Calculated properties

* LaCu<sub>2</sub>P<sub>2</sub> (I4/mmm, #139), (101) slab, 11.0 Å thick film: HSE E<sub>vac</sub> − E<sub>F</sub> 4.94 eV
* BaCuSe<sub>2</sub> (P4/nmm, #129), (001) slab, 9.4 Å thick film: r²SCAN E<sub>vac</sub> − E<sub>F</sub> 4.87 eV
* Y2C, (11-20) film, about 7 Å thick, with La for the outermost Y: r2SCAN+SOC E<sub>vac</sub> − E<sub>F</sub> 2.38 eV
* MoRu3Si2, (110) film, about 8 Å thick (on the ordered crystal's own axes), with Co for the outermost Ru: GGA-PBEsol E<sub>vac</sub> − E<sub>F</sub> 4.77 eV
* Ni<sub>2</sub>In<sub>2</sub>Bi (P3m1, #156), (11-20) slab, 4.4 Å thick film: r²SCAN E<sub>vac</sub> − E<sub>F</sub> 4.16 eV
* In<sub>2</sub>TeSe (R-3m, #166), (11-20) slab, 6.4 Å thick film: GGA-PBEsol E<sub>vac</sub> − E<sub>F</sub> 4.53 eV
* Ba<sub>2</sub>SrAg (Pnma, #62), (100) slab, 8.5 Å thick film: HLE17 E<sub>vac</sub> − E<sub>F</sub> 2.36 eV
* Sr<sub>2</sub>CaAu (Pnma, #62), (010) slab, 15.5 Å thick film: r²SCAN E<sub>vac</sub> − E<sub>F</sub> 2.56 eV
* Zr<sub>2</sub>Co<sub>2</sub>Sn (P4/mbm, #127), (100) slab, 7.1 Å thick film: HSEsol E<sub>vac</sub> − E<sub>F</sub> 3.51 eV
* Mn<sub>3</sub>N, slab cut parallel to the (11-20) plane, ~8 Å thick, outermost Mn replaced by Fe: GGA-PBEsol E<sub>vac</sub> − E<sub>F</sub> 4.43 eV
* Pd<sub>2</sub>Au<sub>3</sub>In<sub>2</sub>, slab cut parallel to the (100) plane, approximately 9 Å thick, indexed in the ordered unit cell, with Sn on the outermost Pd sites: r²SCAN E<sub>vac</sub> − E<sub>F</sub> 4.36 eV
* W3Si4 (I4/mmm), (100) surface, 4.8 Å film: r²SCAN E<sub>vac</sub> − E<sub>F</sub> 4.64 eV